First-principles data

Task: estimate the r²SCAN result for H₄NF [P4̄3m, #215].
Answer: isotropic shear modulus μ (Hill approximation) 26.15 GPa, modulus of elasticity (Hill average) 67.74 GPa, single-crystal elastic constant C11 95.55 GPa, single-crystal elastic constant C12 34.94 GPa, single-crystal elastic constant C44 23.70 GPa and polycrystalline Poisson's ratio ν (Hill average) 0.295

Q: What does GGA-PBEsol give for Cs₂ScCoBr₆ [P3̄m1, #164]?
A: The isotropic shear modulus μ (Hill approximation) is 8.96 GPa, the modulus of elasticity (Hill average) is 22.87 GPa, the single-crystal elastic constant C11 is 27.47 GPa, the single-crystal elastic constant C12 is 9.87 GPa, the single-crystal elastic constant C13 is 9.29 GPa and the single-crystal elastic constant C33 is 44.95 GPa.

Q: What does Stillinger-Weber (force field) give for ZnCdHgS₃ [Cc, #9]?
A: The isotropic shear modulus μ (Hill approximation) is 28.02 GPa, the modulus of elasticity (Hill average) is 73.88 GPa, the highest Γ-point phonon frequency of the simulation cell is 440.8 cm⁻¹, the mixing energy relative to Cd₂HgS₃ and Zn₂HgS₃ in the Cmc21 structure is 4.341 meV/atom, the polycrystalline Poisson's ratio ν (Hill average) is 0.318 and the longitudinal sound velocity v_l (polycrystalline) is 4.303 km/s.

Q: What does GGA-PBEsol give for Mg2ZnO3 [C2/c]?
A: The isotropic shear modulus μ (Hill approximation) is 103.5 GPa, the modulus of elasticity (Hill average) is 257.8 GPa, the polycrystalline Poisson's ratio ν (Hill average) is 0.246, the longitudinal sound velocity v_l (polycrystalline) is 8.051 km/s, the shear sound speed (polycrystalline) is 4.675 km/s and the Debye characteristic temperature from elastic data is 730.0 K.

Task: estimate the MACE-MPA-0 (machine-learned potential) result for Y₂TaNbN₄O₂ [Pm, #6].
Answer: isotropic shear modulus μ (Hill approximation) 46.47 GPa, modulus of elasticity (Hill average) 123.0 GPa, highest Γ-point phonon frequency of the simulation cell 703.3 cm⁻¹, mixing energy relative to YNbN₂O and YTaN₂O in the Pmc21 structure 2.068 meV/atom, polycrystalline Poisson's ratio ν (Hill average) 0.323 and longitudinal sound velocity v_l (polycrystalline) 5.156 km/s

Task: estimate the rigid-ion Morse (force field) result for SrSiO3 [Pna21].
Answer: isotropic shear modulus μ (Hill approximation) 13.82 GPa, modulus of elasticity (Hill average) 37.51 GPa, polycrystalline Poisson's ratio ν (Hill average) 0.357, longitudinal sound velocity v_l (polycrystalline) 4.534 km/s, shear sound speed (polycrystalline) 2.136 km/s and Debye characteristic temperature from elastic data 273.4 K

Q: What does r²SCAN give for Y₂AlN₃ [C2/m, #12]?
A: The isotropic shear modulus μ (Hill approximation) is 89.23 GPa, the modulus of elasticity (Hill average) is 224.3 GPa, the polycrystalline Poisson's ratio ν (Hill average) is 0.257, the longitudinal sound velocity v_l (polycrystalline) is 7.151 km/s, the shear sound speed (polycrystalline) is 4.092 km/s and the Debye characteristic temperature from elastic data is 578.4 K.

Task: estimate the SevenNet-0 (machine-learned potential) result for Ni₂SnSb [Pmmn, #59].
Answer: isotropic shear modulus μ (Hill approximation) 29.66 GPa, modulus of elasticity (Hill average) 81.96 GPa, polycrystalline Poisson's ratio ν (Hill average) 0.382, longitudinal sound velocity v_l (polycrystalline) 4.263 km/s, shear sound speed (polycrystalline) 1.864 km/s and Debye characteristic temperature from elastic data 241.8 K